Simulation summary

When a surface Zr atom (bonded to 6 O, and to Cl of the adsorbate; 1.5 Å below the adsorbate-free surface's top heavy atom) beside reacted SiMe3Cl (split into C3H9Si (on O) and Cl (on Zr)) on hydroxylated monoclinic ZrO2(-111), with 4.5 bridging OH per nm² (coverage 0.75 per nm²) is calculated with r²SCAN on r²SCAN+rVV10 geometries (remark: other products may be lower), the Bader atomic charge q(Zr) in the electronic ground state is 2.64 e and the Q_Bader of Zr (final state, incl. core-hole charge) is 2.69 e. We ran r2SCAN meta-GGA on an added oxygen atom in amorphous Ta50C25N25 (one simulation box, in the deepest energy well, surrounded by Ta at 2.06, 2.07, 2.20 and 2.29 Å) (remark: a learned potential made the glass) and found that its O vib. freq. (lowest of 3, fixed host) is 414 1/cm, its O local vibrational mode (LVM) frequency (middle of three, fixed host) is 487 1/cm and its vibrational frequency ν_max of O (highest of 3 modes, fixed host) is 548 1/cm.